Simulation summary

Q: What does HSE06 give for the (V(O) + Be(Ga)) complex in beta-Ga2O3 (charge 0, spin 1/2, on the Ga site with 4 O at a mean 1.84 Å and the O site with 3 Ga at a mean 1.91 Å, about Cs symmetry, nucleus: Be with 3 O at 1.56 to 1.59 Å, part of the defect, 3.9 Å from the atom with the most spin) (remark: this charge is never the stable one)?
A: The isotropic part of the beryllium-9 hyperfine coupling tensor is -0.12 MHz, the axial hyperfine constant (A∥ − a_iso)/2 of the ⁹Be nucleus is -0.31 MHz, the ⁹Be quadrupole coupling constant is 2.10 MHz, the electric field gradient asymmetry parameter is 0.03, the net spin within the atom's Voronoi cell is 0.035 electrons and the integrated p spin density inside the atomic PAW sphere is 0.001 electrons.